First-principles data

## a-InGaO (In:Ga = 2:1), O atom (neighbours Ga at 2.08 Å (which has 5 O), In at 2.17 Å (4 O), In at 2.25 Å (5 O), In at 2.32 Å (6 O); 3.05 Å from the defect) at an O vacancy (charge +2; the missing O was bonded to 3 In; nearest metals In at 2.3 Å, In at 2.6 Å, Ga at 2.9 Å, In at 3.3 Å and Ga at 3.4 Å), broadening of 1 eV, energy axis shifted so the ZnO peak matches experiment
r2SCAN with a full core hole results
remark: not checked against measurements; a learned potential made the glass
O K-edge XAS peak cross-section (1st of 3 peaks): 0.84 Mb
σ_peak (O K-edge, 2nd of 3 peaks): 0.78 Mb
O K-edge XANES peak cross-section (peak 3 of 3): 0.87 Mb

## a-In–Ga–Zn–O with cation ratio In:Ga:Zn = 2:1:1, O atom (neighbours Ga at 1.82 Å (which has 4 O), In at 2.25 Å (6 O), In at 2.31 Å (6 O), In at 2.39 Å (6 O); 2.19 Å from the defect) at an O vacancy (charge +2; the missing O was bonded to 2 In and 1 Ga; nearest metals In at 2.0 Å, In at 2.3 Å, Ga at 2.5 Å, In at 3.1 Å and In at 3.4 Å), broadening of 1 eV, energy axis shifted so the ZnO peak matches experiment
r2SCAN with a full core hole results
remark: not checked against measurements; a learned potential made the glass; includes a lasting rearrangement of the glass
O K-edge XAS peak cross-section (1st of 2 peaks): 1.21 Mb
σ_peak (O K-edge, 2nd of 2 peaks): 0.87 Mb

## a-GaZnO (Ga:Zn = 1:5), O atom (neighbours Zn at 1.95 Å (which has 4 O), Zn at 1.96 Å (4 O), Zn at 2.01 Å (4 O), Zn at 2.07 Å (4 O)), defect-free, melt-quenched sample 6, broadened by 1 eV, energy scale aligned to the experimental peak of ZnO
LAK with a full core hole on r2SCAN geometries results
remark: not checked against measurements; a learned potential made the glass
O K-edge XAS peak cross-section (1st of 4 peaks): 0.97 Mb
σ_peak (O K-edge, 2nd of 4 peaks): 0.80 Mb
O K-edge XANES peak cross-section (peak 3 of 4): 0.59 Mb
O K-edge XAS peak cross-section (peak 4 of 4): 0.38 Mb

## a-InZnO (In:Zn = 1:2), O atom (neighbours Zn at 2.02 Å (which has 4 O), Zn at 2.04 Å (4 O), In at 2.09 Å (5 O), In at 2.16 Å (6 O)), defect-free, melt-quenched sample 1, broadened by 1 eV, energy scale aligned to the experimental peak of ZnO
r2SCAN with half a core hole results
remark: not checked against measurements; a learned potential made the glass
O K-edge XAS peak cross-section (1st of 3 peaks): 1.18 Mb
σ_peak (O K-edge, 2nd of 3 peaks): 1.12 Mb
O K-edge XANES peak cross-section (peak 3 of 3): 0.48 Mb